First-principles data

We ran DFT-r2SCAN on B on Ga's site next to S on N's site in wurtzite GaN (P63mc) (charge +1, Cs symmetry, local vibrational mode: the highest of 8) and found that its harmonic vibrational frequency shift on substituting ¹⁰B for the defect's ¹¹B is 23.8 cm-1.
We ran DFT-r2SCAN on a C antisite on the Si site complexed with Mg incorporated on the Si sublattice in 4H-carborundum (4H polytype, charge +1, Cs symmetry, local vibrational mode: the highest of 4, mainly a stretch of C-C) (remark: the ground state's spin is unsure) and found that its harmonic vibrational frequency shift on substituting ¹³C for the defect's ¹²C is -25.1 cm-1 and its harmonic frequency shift on substituting ¹³C for ¹²C at a neighbouring site 1.43 Å from the defect C atom is -19.6 cm-1.
When substitutional In complexed with substitutional N in alpha-germanium (at the measured lattice, charge 0, C3v symmetry, local vibrational mode: the highest of 2, 2-fold degenerate) is calculated with DFT-r2SCAN, the harmonic wavenumber shift Δν for ¹⁵N-for-¹⁴N substitution at the defect's nitrogen atom is -13.4 cm-1.
We ran DFT-r2SCAN on S incorporated on the O sublattice complexed with the O self-interstitial in β-gallium sesquioxide (C2/m) (charge 0, at a 3-fold site of O, Cs symmetry, local vibrational mode: the only one, shared by the defect's O and S) (remark: its lab check passed, but had no case like this) and found that its harmonic isotope shift for ³²S → ³⁴S at the S atom of the defect is -7.5 cm-1 and its isotopic shift in harmonic frequency when the defect's ¹⁶O is replaced by ¹⁸O is -40.7 cm-1.